CsAlBr4 (space group Pnma), (100) surface, 12.6 Å film / PBE / electron affinity: 2.45 eV
CsLi3S2 (space group P-3m1), P substituting for S, 1 in 12 / PBE / substitution energy E_sub: 3.34 eV